DFT results

We ran r2SCAN+rVV10 on the reaction O-H* + Hf(MeCp)2Me(OMe) → O-Hf(MeCp)2(OMe)* + CH4 (Hf(MeCp)2Me(OMe) = methoxo(methyl)bis(methylcyclopentadienyl)hafnium) on dried a-SiO2 substrate with strained Si exposed at the surface and free OH at 1.4 groups/nm² (surface cell area 1.45 nm²) (remark: one patch of a glass that a learned potential made; the slab has a lower form) and found that its Hf-O distance of the bond formed in the reaction, in the product geometry is 2.01 Å.
When the reaction O-H* + HfCp(OMe)3 → O-Hf(C5H5)(OMe)2* + MeOH (HfCp(OMe)3 = (cyclopentadienyl)trimethoxohafnium) on model Ru native oxide: disordered RuO2 overlayer on Ru(0001), 3.8 OH per nm² (surface cell area 1.57 nm²) is calculated with r2SCAN+rVV10 (remark: one patch of a glass that a learned potential made; the path is probably at a poor site), the Hf-O distance of the bond formed in the reaction, in the product geometry is 2.05 Å.